r2SCAN run on W₂C (space group P3̄1m), hafnium replacing tungsten (Hf_{W}) finished: partial charge on hafnium from Bader analysis = 1.67 e, magnetic moment on the Hf atom = 0 μB, relaxation volume ΔV_rel = 3.9 Å3, minimum Hf-C distance = 2.18 Å
r2SCAN+rVV10 run on one Nb atom on free-standing monolayer 1T-HfS2 with two S vacancies, one in each face and as close as they can be, at the transition state for passing through (remark: the spin state depends on the k-mesh) finished: Nb magnetic moment (Hirshfeld) = 0.10 μB, total magnetization = 1 μB
HSE06 run on Si vacancy near the relaxed Si₀.₅Ge₀.₅(001)/SiO₂ interface, 0.8 Å into the Si0.5Ge0.5 from interface 2, at a site bonded to 1 Ge + 2 O + 1 Si (remark: one site in one model; one charge is only metastable; includes a wider rearrangement of the stack; this method missed its lab check) finished: Et − Ev (+1/0), a-SiO₂ = 4.05 eV, trap depth below the conduction band of amorphous SiO₂, +1/0 transition = 3.42 eV
DD-r2SCAN run on beta-Ga₂O₃ (space group C2/m), sodium replacing gallium (Na_{Ga}), 6-coordinate Ga site, mean Ga–O bond length 2.00 Å, spin-only moments 1 μB (charge -1) and 0 μB (charge -2) finished: double acceptor level (-/2-) above Ev = 2.24 eV, double acceptor level (-/2-) below Ec = 3.31 eV
PBEsol run on Si(111) surface with all other sites capped by H, band of the antisymmetric Si-H stretch of SiH3 bonded to Si (4 modes per cell) at the reacting site after the step Si2H6(g) → SiH3* + SiH3* (at two neighbouring top atoms (bare Si and bare Si)), computational cell 1.2 nm² in area (remark: the product may have lower forms) finished: mean internuclear distance r of the bonds taking part in the stretch = 1.500 Å
r2SCAN run on excess Mo atom in non-crystalline As₂Se₃, charge q = 0, average of all cells (remark: not checked against measurements; a learned potential made the glass; a saddle is unconfirmed; a lower path may be missing; the guest binds to a flaw of the glass in some cells; the glass settles at the lowest site, which raises the barrier) finished: Em (10 Å, from lowest-energy site) = 2.43 eV
r2SCAN run on near-interfacial H_i defect in the SiO₂-on-Si(001) structure (model #2), depth 7.0 Å into Si measured from interface 2, 2 Si neighbours bonded at charge +1, 1 Si at charge -1, Fermi energy at the Si VBM, H₂-molecule reference (remark: one site in one model; not checked against measurements) finished: ΔHf (q = +1) = 1.03 eV, ΔHf (q = 0) = 1.58 eV
harmonic transition-state theory on r2SCAN+rVV10//rev-vdW-DF2 run on reaction IrCp(CO)2* → IrCp(CO)* + CO* on Ir(211) precovered with 7.7 CO per nm², slab area 1.82 × 10⁻¹⁴ cm² per cell (remark: the same calculation in rev-vdW-DF2 missed its lab check on clean surfaces' barriers; an adsorbate's ring lies on the surface, and has nearly left its metal; an adsorbed state may be short-lived; may be too fast, as any rise to the separated fragments isn't counted) finished: log10 of the forward rate constant in s⁻¹ at 200 °C = 12.2, log10 of the forward rate constant in s⁻¹ at 300 °C = 12.3, log10 of the forward rate constant in s⁻¹ at 400 °C = 12.4
r2SCAN run on excess Pt atom in non-crystalline Hf₄₁Si₁₁N₄₈, seeded in the largest open-volume sites and relaxed, site-averaged (remark: not checked against measurements; a learned potential made the glass) finished: solution energy relative to bulk Pt = -1.00 eV
r2SCAN run on Mo₃Si (space group Pm3̄n), copper hopping between interstitial positions finished: QTAIM charge of Cu in the ground-state configuration = -0.87 e, Cu magnetic moment in the lowest-energy configuration = 0 μB, defect relaxation volume in the ground state = 18.3 Å3, shortest Cu-Si distance in the lowest-energy state = 2.05 Å, shortest Cu-Mo distance in the lowest-energy state = 2.25 Å
DD-PBE0 run on Cl_i in a-Ga-Zn-O (Ga:Zn = 1:5), at a site where it rests at charge -1 as a chloride ion, with Cl bonded to Zn at 2.33 Å, Zn at 2.54 Å, Zn at 2.66 Å, Zn at 2.82 Å, Fermi level at the conduction band minimum, against ½Cl2 (remark: a learned potential made the glass; not checked against measurements; one site in one model; includes a lasting rearrangement of the glass) finished: charged-state formation energy (q = -1) = -1.65 eV
HSE06 run on sinoite (Si₂N₂O), aluminum–oxygen defect pair (Al_{Si}–O_{N}), charge -1, spin 1/2, about C1 symmetry, nucleus: Si with 1 O at 1.62 Å and 2 N at 1.74 to 1.75 Å, with the most spin (remark: this charge is never the stable one; the isotropic part lacks core polarization) finished: Fermi-contact hyperfine coupling a for silicon-29 = -917 MHz, ²⁹Si anisotropic hyperfine parameter b (with A∥ = a + 2b) = -59.6 MHz